Simulation summary

Formula, Case, Theory, Remark, Quadrupole coupling constant C_Q of ¹¹⁵In [MHz]
amorphous In-Ga oxide (In:Ga = 1:2), "In atom (bonded to 6 O at 2.10 to 2.39 Å), defect-free, quenched sample 7", HSE06 on r2SCAN geometries, "such values missed their lab check, which had only other elements; a learned potential made the glass", 155